{"formula": "In₂GaAlO₆", "sg": "P6̄m2", "case": "uniaxial strain ∥ [0001]: +0.8%", "xc": "PBEsol", "remark": "doubtful", "directional harmonic mean hole mass ⟨1/mh*⟩⁻¹ [mₑ]": 1.832}
{"formula": "HfSnS₃O", "sg": "Cm", "xc": "r2SCAN", "directional harmonic mean hole mass ⟨1/mh*⟩⁻¹ [mₑ]": 1.013}
{"formula": "Ge₃Zr₂HfO₉", "sg": "P3̄m1", "xc": "PBE", "directional harmonic mean hole mass ⟨1/mh*⟩⁻¹ [mₑ]": 1.842}
{"formula": "Sn₂GeSiO₈", "sg": "Pmmm", "case": "+1.6% strain along the [100] axis, no transverse cell relaxation", "xc": "PBE", "directional harmonic mean hole mass ⟨1/mh*⟩⁻¹ [mₑ]": 1.647, "total energy per atom referenced to zero strain [meV atom⁻¹]": 3.241, "σ (uniaxial, tension positive) [GPa]": 6.356}
{"formula": "Sc₆GaN₇", "sg": "Immm", "xc": "PBE", "remark": "doubtful: the gap is so narrow that the bands may be inverted", "directional harmonic mean hole mass ⟨1/mh*⟩⁻¹ [mₑ]": 0.380}
{"formula": "LaAlSi₂O₇", "sg": "C2", "xc": "vdW-DF-cx", "remark": "doubtful", "directional harmonic mean hole mass ⟨1/mh*⟩⁻¹ [mₑ]": 1.637}
{"formula": "ordered Hf₀.₅Zr₀.₅O₂", "sg": "P4̄m2", "case": "(001)-plane biaxial strain: -0.8%", "xc": "PBE", "remark": "doubtful", "directional harmonic mean hole mass ⟨1/mh*⟩⁻¹ [mₑ]": 1.259}
{"formula": "ordered MoS₁.₅Te₀.₅", "sg": "Imm2", "xc": "PBE+D3(BJ)", "directional harmonic mean hole mass ⟨1/mh*⟩⁻¹ [mₑ]": 2.608}